First-principles data

| Compound | Space group | System | Functional | Remark | Result |
|---|---|---|---|---|---|
| lanthanum iridium germanide (LaIr₄Ge₆) | - | (001)-oriented film, roughly 9 angstroms thick, using the ordered phase's crystallographic axes, outermost germanium atoms replaced by tin | PBEsol | - | DOS near EF (about ±0.2 eV) 0.551 states/eV per atom |
| intermetallic Mn₂Pt₉Sn | P4/mmm | neutral missing Pt atom (site 4 of 4), calculated in a cell of 24 atoms | r²SCAN | - | average outward movement of the atoms coordinating the defect site -0.035 Å; maximum atomic displacement in the host lattice 0.141 Å |
| MgSc2Pd3 | P4/mmm | - | MACE-MPA-0 (machine-learned potential) | - | heat of formation -0.86 eV atom⁻¹ |
| platinum tin sulfide (PtSnS₄) | C2/m | - | r²SCAN+D3(BJ) | - | volume 20.8 Å³/atom |
| intermetallic CoNi₃Cu₂(100) surface | Pmn2₁ | slab thickness = 6.2 Å | HSE06 | - | DOS near EF (about ±0.2 eV) 0.226 states/eV per atom; spin polarisation in the vicinity of the Fermi level 6.57 %; largest local magnetic moment (spin contribution) 2.107 μ_B |
| Ga3BP4 | Amm2 | Al substituting for B, 1 in 4 | GW (G0W0@r²SCAN) | - | computed largest energy gap near the Fermi level 1.836 eV; computed gap between the highest occupied and lowest unoccupied levels 1.836 eV |
| intermetallic Ti₄CoBi₂(101) surface | I4/mcm | slab thickness = 10.9 Å | HSEsol | doubtful: it includes the strain energy of another functional's geometry | surface energy σ 1.74 J m⁻² |
| intermetallic YbPb | P4/mmm | neutral missing Pb atom, calculated in a cell of 32 atoms | r²SCAN | doubtful | DOS near EF (about ±0.4 eV) 4.528 states/eV per atom |